DFT results

| crystal | system | method | min. Pd-Pd bond distance [Å] | Pd-Pd bond length (max) [Å] | length of the shortest palladium–carbon bond to the adsorbate [Å] | distance from Pd to its farthest bonded C neighbour in the adsorbate [Å] |
|---|---|---|---|---|---|---|
| clean Pd(111) | surface Pd atom (bonded to 9 Pd, and to 2 C of the adsorbate; 0.1 Å above the adsorbate-free surface's top heavy atom; one of 2 alike) beside intact adsorbed aniline, 0.95 nm⁻² coverage | r²SCAN+rVV10 | 2.71 | 2.92 | 2.18 | 2.33 |